Simulation summary

[r²SCAN] O vacancy with added N near the amorphous HfO2/amorphous In3GaZn2O8 interface, at a depth of 0.0 Å in amorphous HfO2 from interface 2 (remark: one site in one model; shallow levels aren't counted; includes a wider rearrangement of the stack): stable charge with the Fermi level at the VBM of amorphous In3GaZn2O8 = 4 e, stable charge with the Fermi level at the CBM of amorphous In3GaZn2O8 = -1 e
[r²SCAN] Al on In's site near the interface of amorphous Al2O3 on amorphous In3GaZn2O8, 2.3 Å into the amorphous In3GaZn2O8 from interface 1 (remark: one site in one model; shallow levels aren't counted): stable charge with the Fermi level at the VBM of amorphous In3GaZn2O8 = 1 e, stable charge with the Fermi level at the CBM of amorphous In3GaZn2O8 = 0.00 e